Crystal	Case	Method	Remark	O K-edge absorption cross section at the 1st of 3 peaks [Mb]	O K-edge XAS peak cross-section (peak 2 of 3) [Mb]	σ_abs at the 3rd of 3 O K-edge peaks [Mb]
a-InGaZnO4 (cooling rate 270 K/ps)	O atom (neighbours Zn at 1.96 Å (which has 4 O), In at 2.03 Å (5 O), In at 2.13 Å (6 O)), no defects, quench #6, broadening = 1 eV, energy calibrated to expt. ZnO peak	r2SCAN with a full core hole	not checked against measurements; a learned potential made the glass	0.67	0.75	0.92